First-principles data

Task: estimate the GGA-PBEsol result for monoclinic HfO$_{2}$ (P21/c) missing 1.56% of its O atoms, with the resulting vacancies uncompensated (variable-cell relaxation to zero stress, Hf$_{32}$O$_{63}$ supercell) (remark: not checked against measurements).
Answer: mean static permittivity (at fixed strain) 18.3, mean optical permittivity 5.12, lowest principal static permittivity (at fixed strain) 14.9, middle principal static permittivity (at fixed strain) 18.9 and highest principal static permittivity (at fixed strain) 21.1

Task: estimate the PBEsol on rescaled r²SCAN geometries result for an isolated 0.56 nm thick (001) slab of nickel monosilicide (NiSi) (Pnma) (atomic layers: 8, termination: Si on Ni (both surfaces), as-cut outer layer spacing: 0.59 Å) (remark: a slightly lower magnetic state may exist).
Answer: density of states at the Fermi level 0.603 states/(eV atom)

Q: What does ωB97M-V/C-PCM//B3LYP-D4 give for Si-H scission by OH⁻ (aq., Si(GeH$_{3}$)$_{3}$-H cluster for SiGe) (1 M etchant, 3 more waters treated explicitly, associative channel) (remark: this method missed its lab check; in ωB97M-V/SMD it lies below a neighboring minimum, so is no barrier from that side)?
A: The Gibbs energy of the third transition state relative to the separated reactants (H transfer, 25 °C) is 62.3 kJ/mol.

Q: What does r²SCAN+rVV10//rev-vdW-DF2 give for SiO* on Al/Rh-terminated RhAl(110) (remark: the same calculation in rev-vdW-DF2 missed its lab check on binding energies)?
A: The harmonic free energy of adsorption at 10 Pa (200 °C) is -1.93 eV, the harmonic free energy of adsorption at 10 Pa (300 °C) is -1.68 eV and the harmonic free energy of adsorption at 10 Pa (400 °C) is -1.43 eV.

Task: estimate the r²SCAN+rVV10//rev-vdW-DF2 result for the reaction H2* + Cl* → HCl* + H* on Si-terminated tetragonal WSi2(112) (remark: not checked against measurements).
Answer: reaction energy (each species adsorbed separately) 0.74 eV

Q: What does r²SCAN+rVV10 give for SiMe3(NHSiMe3) adsorbed on bare Cu(111) (coverage 0.67 per nm², intact) (remark: this method missed its lab check)?
A: The adsorption energy (negative if bound) is -0.78 eV.

Q: What does RPBE//r²SCAN+rVV10 give for initially bare RuO$_{2}$(110), after replacing 3.4 O per nm² by 2 Cl each (cell area 1.18 nm²) (remark: its electronic state is in doubt)?
A: The work function is 6.31 eV and the change in work function from the unmodified surface is 0.96 eV.

Task: estimate the r²SCAN+rVV10 result for the reaction Si-CH3 + NH3 → Si-NH2 + CH4 of one molecule with one Si-CH3 bond in porous organosilicate glass (SiCOH) with a CH3:Si ratio of 2:3 (Si$_{27}$C$_{18}$O$_{45}$H$_{54}$ model) (single typical site: bond length 1.83 Å, Si under attack with 3 O and 1 C neighbors, departing C with 3 H and 1 Si neighbors and angles to the bond of 110°, 110° and 112°) (remark: this method missed its lab check on reaction energies; the glass is a bond-switching model).
Answer: reaction energy (from the free gas and the empty glass, with the by-product removed to the gas, negative if favourable) -0.68 eV

Task: estimate the HSE result for an O vacancy in amorphous In-Ga-Zn oxide (In:Ga:Zn = 1:4:1) (174-atom sample no. 3, Fermi level at the conduction band minimum, against ½O2) (remark: a learned potential made the glass; not checked against measurements).
Answer: formation energy at the most stable site (charge +2) 2.96 eV and formation energy at the most stable site (charge 0) 2.65 eV

Task: estimate the HSE result for a P–C defect pair ($\mathrm{P_{Si}}$–$\mathrm{C_{O}}$) in alpha-quartz silicon(IV) oxide (P3$_{2}$21) (charge +1, spin 1, about C1 symmetry, nucleus: P with 3 O at 1.53 Å and 1 C at 1.71 Å, part of the defect, 1.71 Å from the atom with the most spin) (remark: the isotropic part lacks core polarization).
Answer: isotropic ³¹P hyperfine coupling a -68.8 MHz and axial ³¹P hyperfine coupling b (A∥ = a + 2b) -5.15 MHz

Task: estimate the transition-state theory on r²SCAN+rVV10 result for trimethylaluminium adsorbed on a full inhibitor layer of aniline (bound by aniline + OH* → C6H6N* + H2O; 4.5 per nm²), less one molecule per cell, on a-Al$_{2}$O$_{3}$ (7.2 OH/nm²) (supercell area of 1.11 nm²) (remark: not checked against measurements; one patch of a glass that a learned potential made; the slab has a lower form; with estimated vibrations).
Answer: Arrhenius activation energy of molecular desorption (250 °C) 0.90 eV, log10 of the prefactor of molecular desorption in s⁻¹ (250 °C) 15.9, log10 of the rate constant of molecular desorption in s⁻¹ (150 °C) 5.2, log10 of the rate constant of molecular desorption in s⁻¹ (250 °C) 7.3 and log10 of the rate constant of molecular desorption in s⁻¹ (350 °C) 8.6

Task: estimate the rev-vdW-DF2 result for Ru(0001) with adsorbed CH$_{3}$C(C)C(CH$_{2}$)(CH$_{3}$)O.
Answer: net Bader charge on the adsorbate -1.18 e, work function change on adsorption (one adsorbate per 1.02 nm²) -0.91 eV and highest harmonic wavenumber of the adsorbate 3024 cm-1

Q: What does r²SCAN+rVV10 with HSE06 band edges give for Rh on In's site in zinc-blende InP (F-43m)?
A: The zero phonon line (electron capture at charge +1) is 0.75 eV.

Task: estimate the rev-vdW-DF2//r²SCAN+rVV10 result for the reaction N-H* + Si3H8 → N-SiH(SiH3)2* + H2 on amorphous Si$_{3}$N$_{4}$ with 4.3 NH$_{2}$ and 4.3 NH per 100 Å² of surface (supercell area of 1.16 nm²) (remark: r2SCAN+rVV10 missed its lab check on barriers; a higher saddle may lie on the way; a lower path may exist; its edge-sharing tetrahedra may be unusually reactive; one patch of a glass that a learned potential made; the slab has a lower form).
Answer: activation barrier (from the adsorbed state) 1.39 eV and transition-state energy (relative to the separated reactants) 0.86 eV

Task: estimate the r²SCAN+rVV10 result for monoclinic ZrO$_{2}$, space group P21/c, with In on 3.12% and Ta on 3.12% of cation sites (zero external stress, random alloy modelled by one Zr$_{30}$InTaO$_{64}$ SQS).
Answer: mean static permittivity (at fixed strain) 19.9, lowest principal static permittivity (at fixed strain) 16.2, middle principal static permittivity (at fixed strain) 21.0 and highest principal static permittivity (at fixed strain) 22.6

Task: estimate the r²SCAN result for Zn-Nb codoped zincblende GaN with 16.7% and 8.33% of the cations replaced, respectively (zero external stress, random alloy modelled by one Ga$_{36}$Zn$_{8}$Nb$_{4}$N$_{48}$ SQS) (remark: not checked against measurements).
Answer: lattice constant a 4.548 Å